With HSE06-D3(BJ)//r2SCAN+rVV10, we obtain for the reaction Hf(NMe2)4 → HfC8H24N4(H)* (in which the surface's O-H bond parts, with what it took from the surface in brackets; Hf(NMe2)4 = tetrakis(dimethylamido)hafnium) at a full inhibitor layer of octylphosphonic acid (bound by OctPO3H2 + OH* → PC8H17O3* + H* + H2O; 5.0 per nm²), less one molecule per cell, on a-HfO2 slab with 6.7 surface OH per nm² (1.19 nm² cell) (remark: not checked against measurements; from a constrained structure, not a true saddle; one patch of a glass that a learned potential made; the reference layer relaxed to a lower form) an apparent barrier (transition state vs. separated reactants) of 3.13 eV and an ETS − EIS, with the adsorbed state as initial state (IS) of 3.89 eV.
Calculations on the reaction C6H18NSi2* + H2 → SiMe3(NHSiMe3) + H* at a full inhibitor layer of hexamethyldisilazane (bound by SiMe3(NHSiMe3) → Si2C6H18N* + ½ H2; 1.9 per nm²) on bare (0001) face of ruthenium (1.57 nm² cell) with RPBE//r2SCAN+rVV10 (remark: r2SCAN+rVV10 missed its lab check on layers' densities and losses; a barrierless path may exist; a higher saddle may lie on the way) yield an apparent barrier (transition state vs. separated reactants) of 0.32 eV and a largest Ea from a path minimum of 1.02 eV.
With r2SCAN+rVV10, we obtain for the reaction [C8H17O3P]H* + Ru(EtCp)2 → [C8H17O3P]Ru(EtCp)* + EtCpH (Ru(EtCp)2 = bis(ethylcyclopentadienyl)ruthenium) at a full inhibitor layer of octylphosphonic acid (bound by OctPO3H2 + OH* → PC8H18O3* + H2O; 4.1 per nm²), less one molecule per cell, on a-SiO2 slab with 4.1 surface OH per nm² (1.45 nm² cell) (remark: not checked against measurements; a higher saddle may lie on the way; from a constrained structure, not a true saddle; one patch of a glass that a learned potential made; the reference layer relaxed to a lower form; the slab has a lower form) an apparent barrier (transition state vs. separated reactants) of 2.13 eV and an ETS − EIS, with the adsorbed state as initial state (IS) of 2.87 eV.
With r2SCAN+rVV10, we obtain for the reaction Hf(NEtMe)4 → C12H31HfN4* + H* (by C-H scission; Hf(NEtMe)4 = tetrakis(ethylmethylamido)hafnium) at a full inhibitor layer of aniline (bound by aniline → C6H6N* + ½ H2; 2.7 per nm²), less one molecule per cell, on bare W(110) (1.48 nm² cell) (remark: not checked against measurements; an unconfirmed saddle) an apparent barrier (transition state vs. separated reactants) of -0.70 eV, an ETS − EIS, with the adsorbed state as initial state (IS) of 0.54 eV and a shift of the transition-state energy by the inhibitor, inhibited less uninhibited surface, each at its best site of 2.71 eV.
Calculations on the reaction MoCl5 → MoCl4* + Cl* at a full inhibitor layer of benzenethiol (bound by PhSH → C6H5S* + ½ H2; 2.8 per nm²) on TiN(100) (clean surface) (1.78 nm² cell) with r2SCAN+rVV10 (remark: not checked against measurements; a lower path may exist; the inhibitors move aside, over an unknown barrier; the top may be a constrained point on the way into the layer) yield an apparent barrier (transition state vs. separated reactants) of -0.83 eV and a shift of the transition-state energy by the inhibitor, inhibited less uninhibited surface, each at its best site of 4.80 eV.
With RPBE//r2SCAN+rVV10, we obtain for the reaction Ru(tmm)(CO)3 → Ru(CO)3* + tmm* (Ru(tmm)(CO)3 = tricarbonyl(trimethylenemethane)ruthenium) on bare Cu(110) (1.08 nm² cell) (remark: r2SCAN+rVV10 missed its lab check on barriers; a higher saddle may lie on the way; crowded by its periodic images) an apparent barrier (transition state vs. separated reactants) of 0.23 eV.
Calculations on the reaction Ru(EtCp)* + H2 → RuH* + EtCpH on β-Si3N4(0001) with 6.0 OH and 6.0 NH per nm², carrying the product of O-H* + Ru(EtCp)(dmpd) → O-Ru(EtCp)* + Hdmpd (1.50 nm² cell) with ωB97M-V//r2SCAN+rVV10 (remark: not checked against measurements; a lower path may exist; the reference surface relaxed to a lower form; the slab has a lower form) yield an apparent barrier (transition state vs. separated reactants) of 1.01 eV.